First-principles data

aqueous HF + Si(OH)₃(OB(OH)₂) reaction that gives B(OH)₃ + SiF(OH)₃, un-ionized molecules at 1 M in pure water, without explicit solvation
functional: r2SCAN-D4/SMD//B3LYP-D4
remark: ωB97M-V favors borates' fluorination far too much, to judge by measurements; the continuum hydrates HF too weakly
Gibbs free energy of reaction at 25 °C: -47.5 kJ/mol

a-Si₄O₅N₂, reaction Si-N + HF → Si-F + H-N of one molecule with one Si-N bond, at one 1.73 Å bond picked as typical, with the attacked Si bonded to 2 O and 2 N, and the leaving N to 3 Si at angles of 107° and 129° to the bond, before the molecule comes
functional: r2SCAN+rVV10
remark: a learned potential made the glass
QTAIM charge of the attacked Si center: 3.18 e
net atomic charge of the leaving N from Bader analysis: -2.31 e

bare W(110), C atom (in CH3; bonded to 3 H, and to 3 W of the surface) of reacted SiMe2(NMe2)2 (split into C5H15N2Si (on W) and CH3 (on W)), coverage 0.88 per nm²
functional: r2SCAN ΔSCF on r2SCAN+rVV10 geometries
remark: its lab check passed, but had no case like this; other products may be lower
C 1s core-level binding energy (CLBE, Fermi-level reference, aligned to one measured peak): 284.50 eV

amorphous In-Ga-Zn oxide (In:Ga:Zn = 5:1:3), In atom (neighbours O at 2.15, 2.25, 2.31, 2.38 and 2.43 Å; H at 1.85 Å; nearest metal Zn at 2.90 Å; 1.74 Å from the defect) at an O vacancy holding one H (charge -1; as H on metal; the missing O was bonded to 3 In and 1 Zn; nearest metals In at 1.7 Å, Zn at 2.1 Å, In at 2.5 Å, In at 2.6 Å and In at 3.4 Å)
functional: r2SCAN meta-GGA
remark: not checked against measurements; a learned potential made the glass; it may ionize in a larger cell; metals trap two of the electrons, and in HSE06 such forms are almost never as stable as charge +1; without the cell's charged background, about 0.2 eV higher per unit of positive charge; with the core hole its sign may differ
initial-state chemical shift of the In 1s binding energy from its mean in the defect-free film: 0.39 eV
In 1s binding energy shift in the initial-state approximation, relative to the same atom without the defect: 0.05 eV

C₂H₅(ads) → C₂H₄(ads) + H(ads) on RuAl(100) (Al termination, Al precoverage 9.3 nm⁻²), slab cell with a surface area of 1.07 nm²
functional: harmonic transition-state theory on RPBE//rev-vdW-DF2
log10 k_f(200 °C) in s⁻¹: -4.0
log10 k_f(300 °C) in s⁻¹: -1.2
log10 k_f(400 °C) in s⁻¹: 0.8
log10 of the backward rate constant in site⁻¹ s⁻¹ at 300 °C and unit coverages: 4.6

free-standing (101) slab of polar orthorhombic (Pca21) HfO₂ with 8 cation layers, polar axis along c, 3 O per surface replaced by 2 F each, per 36 Å² cell
functional: r2SCAN+rVV10
remark: not checked against measurements; it may have no barrier to the lower form; only metastable
vertical distance from cation layer 1 to cation layer 2, counted from the surface with positive bound charge: 1.784 Å
vertical distance from cation layer 2 to cation layer 3, counted from the surface with positive bound charge: 1.948 Å
vertical distance from cation layer 3 to cation layer 4, counted from the surface with positive bound charge: 1.789 Å
vertical distance from cation layer 4 to cation layer 5, counted from the surface with positive bound charge: 1.820 Å
vertical distance from cation layer 5 to cation layer 6, counted from the surface with positive bound charge: 1.919 Å
vertical distance from cation layer 6 to cation layer 7, counted from the surface with positive bound charge: 1.899 Å

gaseous MoCp(NO), name: (cyclopentadienyl)(nitrosyl)molybdenum
functional: B2GP-PLYP-D3(BJ)//ωB97X-D3(BJ)
remark: a ground state's spin is unsure
singlet–triplet electronic energy gap (E_S − E_T): -0.89 eV
electronic energy of the quintet relative to the triplet: 0.23 eV

carbon (space group #227), S(C), neutral charge state, defect density 1×10²⁰ cm⁻³
functional: r2SCAN + T-matrix and Boltzmann transport
remark: this method missed its lab check
lattice thermal conductivity κ_L at 200 K: 829 W m⁻¹ K⁻¹
lattice thermal conductivity κ_L at 400 K: 397 W m⁻¹ K⁻¹
lattice thermal conductivity κ_L at 600 K: 351 W m⁻¹ K⁻¹